r²SCAN run on Sc₃WN₅ in P1 finished: energy of formation = -1.5 eV/atom
r²SCAN run on LiMn₂ in I4/mmm finished: energy of formation = 0.1 eV/atom
r²SCAN+rVV10 run on Li₃Al₃H₄ in R3̄m, spin-paired calculation finished: energy of formation = -0.2 eV/atom
r²SCAN run on V5S6 in P6322 finished: energy of formation = -1.2 eV/atom
r²SCAN+U run on Fe₃O₂F₅ in P2₁/c finished: energy of formation = -2.2 eV/atom
r²SCAN+U+rVV10 run on CoO(CO₂)F in P4/nmm finished: energy of formation = -1.4 eV/atom
optB86b-vdW run on As2TeSeS in P21/m finished: energy of formation = -0.1 eV/atom
r²SCAN run on YGa₄N₅ in Cmc2₁ finished: energy of formation = -0.9 eV/atom
r²SCAN run on Ba₂GaO₃ in Pc finished: energy of formation = -2.5 eV/atom
r²SCAN+rVV10 run on PtSeO₃ in P2₁/m finished: energy of formation = -0.6 eV/atom
r²SCAN run on Cu₂ZrGeO₆ in Ibca finished: energy of formation = -1.9 eV/atom
r²SCAN run on Ti₂AuGa in I4/mmm finished: energy of formation = -0.5 eV/atom
r²SCAN run on Y₃WN₅ in P6₃mc finished: energy of formation = -1.6 eV/atom
r²SCAN+U run on Ni₂MoO₆ in P3̄ finished: energy of formation = -1.4 eV/atom
r²SCAN run on NbV₃S₈ in Cm finished: energy of formation = -1.1 eV/atom
r²SCAN+rVV10 run on HgGeMoBr₆ in P1̄ finished: energy of formation = -0.6 eV/atom
r²SCAN+rVV10 run on Cu₄Bi₂O in P1̄ finished: energy of formation = -0.3 eV/atom
r²SCAN run on Ag₂CuF₆ in P2/m finished: energy of formation = -1.4 eV/atom
r²SCAN run on Ni₂C in R3̄m finished: energy of formation = 0.2 eV/atom
r²SCAN run on half-Heusler MnIrSb in F4̄3m finished: energy of formation = -0.4 eV/atom
r²SCAN+rVV10 run on TiMo₆Se₈ in P1̄ finished: energy of formation = -0.7 eV/atom
r²SCAN+rVV10 run on CuWF₈ in P1̄ finished: energy of formation = -2.6 eV/atom
r²SCAN run on In2W3N6 in P63/mcm, no spin finished: energy of formation = -0.3 eV/atom
r²SCAN+U run on Ti₃SiO₈ in Pnn2 finished: energy of formation = -3.2 eV/atom